DFT results

tetragonal HfZn3Zr2 [I4/mmm], I4/mmm order with 56% unlike pairs / DFT-r2SCAN / density ρ 8.524 g/cc / mean distance to the closest neighbouring atom 2.846 angstrom / length of lattice vector a 4.675 angstrom / c lattice constant 19.86 angstrom
Ga2AlB2As5 [Cm], Cm order with 50% unlike pairs / DFT-r2SCAN / density ρ 4.953 g/cc / mean distance to the closest neighbouring atom 2.217 angstrom / length of lattice vector a 6.487 angstrom / b 19.04 angstrom / c lattice constant 6.487 angstrom / lattice parameter β (conventional cell) 109.6 degrees
Ca3ZnO [Pm-3m], -1% biaxial strain in the (110) plane / DFT-r2SCAN / density ρ 3.064 g/cc / mean distance to the closest neighbouring atom 2.582 angstrom / minimum first-shell coordination distance d_min of O 2.378 angstrom / d_max from O to its first coordination shell 2.397 angstrom / (110) out-of-plane strain 0.579 %
SnZnSe2 [P3m1] / rev-vdW-DF2 / density ρ 5.085 g/cc / mean distance to the closest neighbouring atom 2.577 angstrom / length of lattice vector a 4.029 angstrom / c lattice constant 15.89 angstrom / ⟨dNN⟩ (Se site, 3-fold coordination) 2.577 angstrom
orthorhombic Co2GePSr [Fmm2], Fmm2 order / DFT-PBEsol / density ρ 6.326 g/cc / mean distance to the closest neighbouring atom 2.402 angstrom / length of lattice vector a 5.492 angstrom / b 16.41 angstrom / c lattice constant 10.80 angstrom
orthorhombic Au5Co2Si [Pbam] / DFT-r2SCAN / density ρ 14.77 g/cc / mean distance to the closest neighbouring atom 2.530 angstrom / length of lattice vector a 5.034 angstrom / b 12.69 angstrom / c lattice constant 3.980 angstrom / ⟨dNN⟩ (Co site, 12-fold coordination) 2.768 angstrom
tetragonal BaO6SrTiZr [P4mm] / DFT-r2SCAN / density ρ 5.650 g/cc / mean distance to the closest neighbouring atom 2.157 angstrom / length of lattice vector a 4.081 angstrom / c lattice constant 8.120 angstrom / ⟨dNN⟩ (Sr site, 8-fold coordination) 2.821 angstrom
HfFe6Ir [P4/mmm] / DFT-PBEsol / density ρ 11.71 g/cc / mean distance to the closest neighbouring atom 2.519 angstrom / length of lattice vector a 4.125 angstrom / c lattice constant 5.883 angstrom / ⟨dNN⟩ (Hf site, 8-fold coordination) 2.562 angstrom
monoclinic Bi3MoPRe [Cm] / DFT-PBEsol / density ρ 12.37 g/cc / mean distance to the closest neighbouring atom 2.646 angstrom / length of lattice vector a 10.32 angstrom / b 3.506 angstrom / c lattice constant 8.161 angstrom / lattice parameter β (conventional cell) 121.3 degrees
orthorhombic CuHfLiSn4Zr [Pmm2] / DFT-r2SCAN / density ρ 8.396 g/cc / mean distance to the closest neighbouring atom 2.805 angstrom / length of lattice vector a 4.144 angstrom / b 4.161 angstrom / c lattice constant 9.348 angstrom / ⟨dNN⟩ (Li site, 12-fold coordination) 2.904 angstrom
orthorhombic Au3Mn2Ni3 [Pmmm] / DFT-PBEsol / density ρ 13.44 g/cc / mean distance to the closest neighbouring atom 2.604 angstrom / length of lattice vector a 3.787 angstrom / b 3.837 angstrom / c lattice constant 7.454 angstrom / ⟨dNN⟩ (Ni site, 12-fold coordination) 2.658 angstrom
trigonal AcMnO6Te [P-31c] / DFT-r2SCAN / density ρ 6.590 g/cc / mean distance to the closest neighbouring atom 2.006 angstrom / length of lattice vector a 5.237 angstrom / c lattice constant 10.73 angstrom